Task: estimate the DFT-r2SCAN result for Co at the fcc Cu Σ13 (431)[-111] symmetric tilt boundary (solute coverage of one atom per 0.98 nm²) (remark: only its sign was checked against measurements).
Answer: Rice-Wang change in the work of separation per solute atom (negative if embrittling) (solute at its most stable site on either fracture surface) 0.02 eV and change in the work of separation per area (solute at its most stable site on either fracture surface) 0.00 J/m²

Q: What does r2SCAN+rVV10 give for HfCl4 adsorbed on fluorinated MgO(111), with 13.1 bridging F per nm² (non-dissociative adsorption, θ = 1.09 nm⁻²)?
A: The deformation energy of the surface is 0.00 eV, the deformation energy of the adsorbate is 0.00 eV, the interaction energy of the deformed adsorbate and surface is -0.38 eV, the nonlocal dispersion term of the adsorption energy is -0.29 eV, the zero-point energy change on adsorption is 0.01 eV and the highest harmonic wavenumber of the adsorbate is 399 cm-1.

Q: What does HSE06 ΔSCF on r2SCAN geometries give for the complex formed by a substitutional Zr impurity at the Hf site and an O vacancy (Zr_Hf–V_O) in m-HfO2 (charge 0, on the O site with 4 Hf at 2.14 to 2.25 Å, atom: O with 3 Hf at 2.16 to 2.21 Å and 1 Zr at 2.22 Å, 2.2 Å from the defect) (remark: such values missed their lab check)?
A: The core-level O 1s binding-energy shift (relative to the same site in the perfect crystal) is 0.03 eV and the core-level O 1s binding-energy shift (relative to the mean over O's sites in the perfect crystal) is 0.29 eV.

Q: What does DFT-HSE06 give for a near-interface Si dangling bond with one Ge and two Si back-bonds at SiO2-covered Si0.75Ge0.25(110) strained to Si (0.9 Å into the Si0.75Ge0.25 from interface 2, Fermi level at the VBM of Si0.75Ge0.25, against H2 molecules) (remark: one site in one model; not checked against measurements)?
A: The formation energy from the H-passivated site (charge +1) is 1.08 eV, the formation energy from the H-passivated site (charge 0) is 1.05 eV and the formation energy from the H-passivated site (charge -1) is 1.94 eV.

Task: estimate the r2SCAN+rVV10 result for Be-doped monoclinic ZrO2 (P21/c) with Be on 3.12% of cation sites and charge-compensating vacancies on 1.56% of O sites (σ = 0, single SQS configuration, Zr31BeO63) (remark: not checked against measurements).
Answer: Hill bulk modulus 179 GPa and Hill shear modulus 88 GPa

Task: estimate the DFT-HSE06 result for a-InGaZnO (In:Ga:Zn = 1:2:1) with one O atom replaced by N (at an O site originally bonded to Ga at 1.84 Å, Zn at 1.88 Å, Ga at 1.88 Å) (remark: a learned potential made the glass; not checked against measurements, and a related check on crystals missed; one site in one model; may include the glass's own relaxation).
Answer: transition level above valence band (+1/-1) 2.35 eV

Q: What does DFT-r2SCAN give for an O atom (bonded to 1 Ga and 2 Zn; 3.84 Å from the defect) at interstitial H (charge -1; as a hydroxyl; nearest metals Zn at 2.5 Å, Ga at 2.5 Å, In at 2.6 Å, In at 2.7 Å and Zn at 3.0 Å) in a-InGaZnO4 at a low density of 5.24 g/cm³ (remark: not checked against measurements; a learned potential made the glass; metals trap two of the electrons, and in HSE06 such forms are almost never as stable as charge +1; includes a lasting rearrangement of the glass; without the cell's charged background, about 0.2 eV higher per unit of positive charge; with the core hole its sign may differ)?
A: The initial-state O 1s binding-energy shift (relative to its element's mean in the defect-free film) is -0.31 eV and the initial-state O 1s binding-energy shift (relative to the same atom without the defect) is -0.38 eV.

Q: What does rev-vdW-DF2 give for I elimination from cyclo[CH(SiI)CHCHCHCH]* to give cyclo[CH(Si)CHCHCHCH]* + I* on the Si-terminated (112) face of tetragonal MoSi2 (remark: not checked against measurements)?
A: The reaction energy (each species adsorbed separately) is -0.06 eV.

Q: What does DFT-r2SCAN give for a Zn atom (neighbours O at 1.87, 1.89 and 1.97 Å; nearest metal Zn at 2.87 Å; 1.81 Å from the defect) at an O vacancy (charge +1; the missing O was bonded to 1 Ga and 3 Zn; nearest metals Ga at 1.7 Å, Zn at 1.8 Å, Zn at 2.6 Å, Zn at 2.6 Å and Zn at 3.5 Å) in amorphous Ga-Zn oxide (Ga:Zn = 1:2) (remark: not checked against measurements; a learned potential made the glass; the isotropic part lacks core polarization; this form is never the stable one in HSE06)?
A: The isotropic ⁶⁷Zn hyperfine coupling is 39.1 MHz, the principal ⁶⁷Zn hyperfine value (smallest in size) is 29.9 MHz, the principal ⁶⁷Zn hyperfine value (middle in size) is 34.4 MHz and the principal ⁶⁷Zn hyperfine value (largest in size) is 53.1 MHz.

Q: What does HSE06 on r2SCAN+rVV10 geometries give for polar o-ZrO2 with 6.25% of the cations replaced by Y and 1.56% of the O sites left vacant as compensation ((001) film, -1% biaxial strain, Zr30Y2O63 SQS cell, homogeneous polarization switching with polar and spacer layers interchanged)?
A: The calculated band gap (at the transition state) is 5.11 eV.

Q: What does ωB97X-D3(BJ) give for gaseous GeF4(NCMe)⁺ (doublet, in loosely held pieces, cation of: (acetonitrile)tetrafluorogermanium)?
A: The shortest Ge-F distance is 1.678 Å and the Ge-N distance is 1.904 Å.

Q: What does rev-vdW-DF2 give for a lone Ru adatom on the bare (001) facet of tetragonal W2N (isotypic with β-Mo2N) (remark: the same calculation in r2SCAN+rVV10 missed its lab check on barriers; the adatom is metastable, as it's lower once it enters or rearranges the surface; it may sink or react before it hops; the surface is metastable, as it has a lower form)?
A: The hopping diffusion barrier in the easiest direction is 1.071 eV.

Q: What does RPBE on r2SCAN+rVV10 geometries give for single Pt atom on freestanding 1H-MoSe2 monolayer with two adjacent Se column vacancies (four Se atoms missing) (remark: not checked against measurements; leaving the opening costs more)?
A: The barrier to pass through the sheet from where it lands is 0.28 eV.

Task: estimate the PBE0-D3(BJ) on r2SCAN+rVV10 geometries result for the reaction Si-Si + H2O → Si-OH + H-Si of one molecule with one Si-Si bond in hydrogenated amorphous SiC with 42 atomic percent hydrogen (simulated as Si40C44H60) (local geometry of one site picked for a low-lying saddle point: 2.4 Å bond from the attacked Si (bound to 3 C, 1 Si) to the leaving Si (bound to 3 C, 1 Si, angles to the bond 96°, 101° and 118°)) (remark: not checked against measurements; the glass is a bond-switching model).
Answer: energy of the molecule beside the bond before it reacts (relative to the free gas and the empty glass) -0.37 eV

Task: estimate the scalar-relativistic LDA result for an isolated system of one neutral boron atom and one neutral fluorine atom (b = 0 trajectory on the lowest electronic state found, as a function of relative translational energy) (remark: not checked against measurements).
Answer: distance of closest approach (at 1000 eV) 0.2098 Å and distance of closest approach (at 3000 eV) 0.1129 Å

Q: What does rev-vdW-DF2 give for Ti(CH3CH(CH3)OH)(CH3CH(CH3)O)(NH) adsorbed on N/Ti-terminated TiN(100) (remark: some starts fell apart, so it may be short-lived)?
A: The longest C-O bond length within the adsorbate is 1.47 Å and the Ti-N bond length within the adsorbate is 1.88 Å.